Simulation summary

r2SCAN run on Al₃AsP₂ (space group #164) finished: volume = 16.7 Å³/atom
LDA run on CdGa₂O₆Sn (space group #187), using the CdIn₂SnO₆ cell parameters finished: density of states within about 0.2 eV of the Fermi level = 0.097 states/eV per atom
PBEsol run on La2Ni2I (space group P-6m2), -2.25% biaxial strain in the (11-20) plane, other dimensions held finished: mean distance to the nearest neighbour = 2.766 Å, shortest distance from I to its first shell of neighbours = 3.356 Å, longest distance from I to its first shell of neighbours = 3.358 Å
PBEsol run on TiSi2O6 (space group C222) (remark: doubtful) finished: mean electron mass = 3.17 m_e
PBE run on La₅O₉Y (space group #146) finished: energy of formation = -3.45 eV/atom
PBE run on Al₂LaLuO₆ (space group #155) finished: mean electron mass = 1.69 m_e
SevenNet-0 (machine-learned potential) run on GeNbSiTi (space group #6) finished: volume = 15.9 Å³/atom
PBE run on BrPPbZr, freestanding sheet, biaxially strained in plane by +1.6% finished: work function = 4.17 eV
PBEsol run on N₅Sc₄Y (space group #166), (10-10) plane strained biaxially by +1.6% finished: lattice constant a = 3.209 Å, lattice constant c = 40.01 Å, density = 4.675 g/cm³, mean distance to the nearest neighbour = 2.261 Å, shortest distance from Y to its first shell of neighbours = 2.362 Å, longest distance from Y to its first shell of neighbours = 2.378 Å
PET-MAD-S 1.6 (machine-learned potential) run on MoTe₄W, freestanding sheet, biaxially strained in plane by +1.2% finished: energy relative to the unstrained cell = 3.260 meV/atom, mean in-plane stress, positive in tension = 1.181 N/m
PBEsol run on O₆RuSr₂Zr (space group #12), [100] axis strained by +1.5%, remaining dimensions unchanged finished: density of states within about 0.2 eV of the Fermi level = 0.262 states/eV per atom, spin polarisation near the Fermi level = -95.26 %, largest spin moment on one atom = 1.069 μB, energy relative to the unstrained cell = 2.348 meV/atom, uniaxial stress, positive in tension = 4.031 GPa
PBE run on rock-salt magnesium oxide, uniaxial strain ∥ [110]: +1.5% finished: hole mass (harmonic mean over directions) = 0.840 m_e, energy relative to the unstrained cell = 1.805 meV/atom, uniaxial stress, positive in tension = 4.215 GPa
PBE run on Al₂PSb (space group #160), at p = 1 GPa finished: change in volume = -1.561 %
MACE-MPA-0 (machine-learned potential) run on SrEu3O4 (space group Pm-3m) finished: lowest optical phonon at the zone centre (negative if imaginary) = 94.56 cm⁻¹
HSE06@PBE run on Al₂AsP (space group #156), (10-10) plane strained biaxially by +1.5% finished: calculated band gap = 2.18 eV
PBEsol run on CoRu (space group #63) (remark: doubtful) finished: mean Fermi velocity = 2.510 10⁵ m/s
HSE06 run on rutile FeF2 (space group P42/mnm), +2% biaxial strain in the (001) plane finished: net moment = 0.00 μB/atom; vs experiment: FeF2 (amorphous): saturation moment per atom = 1.3 μB (film, approximate; saturated at high field, below 21 K, magnetization)
PBE+D3(BJ) run on AlAs₂Cl₂Nb (space group #10) finished: density of states within about 0.2 eV of the Fermi level = 0.411 states/eV per atom
r2SCAN run on AlInMgO₄ (space group #160) finished: energy of formation = -2.67 eV/atom
PET-OMAD-S (machine-learned potential) run on HfZr3Si4 (space group Pm) (remark: without LO-TO splitting) finished: top optical phonon = 395 cm-1
PBE0@PBE run on O₄SiSn (space group #51) finished: calculated smallest direct gap = 5.008 eV
PBE+U run on CrLi₂O₅Si (space group #31) finished: largest spin moment on one atom = 2.100 μB
PBE run on CaNi₄O₈ (space group #166), (0001) plane strained biaxially by -1.2% finished: strain normal to the (0001) plane = 0.815 %
r2SCAN run on TiRuIrAl (space group P4mm) finished: lowest optical phonon at the zone centre (negative if imaginary) = 143.6 cm⁻¹
PBEsol run on rock-salt cerium monocarbide, using the CeN cell parameters (remark: without LO-TO splitting) finished: top optical phonon = 217 cm-1
HSE06+D3(BJ) run on Cs₄F₁₂IrPt (space group #164) finished: largest spin moment on one atom = 0.564 μB
LDA run on BiBrCu₂ (space group #187) finished: volume = 19.1 Å³/atom
PBEsol run on AlGaInP₃ (space group #156), (0001) plane strained biaxially by +2% finished: calculated smallest direct gap = 0.928 eV
PBEsol run on PbSiGe2 (space group P3m1), +3% biaxial strain in the (0001) plane finished: density of states within about 0.2 eV of the Fermi level = 0.185 states/eV per atom, mean in-plane stress, positive in tension = 3.023 GPa
PBE run on Hf₂KLaO₆ (space group #123) finished: volume = 14.2 Å³/atom
PBE run on I₆Na₂PbSn (space group #83) finished: volume = 45.6 Å³/atom
PET-OMAD-S (machine-learned potential) run on GaInPSb (space group #160), (0001) plane strained biaxially by -1.5% finished: energy relative to the unstrained cell = 3.960 meV/atom, mean in-plane stress, positive in tension = -1.617 GPa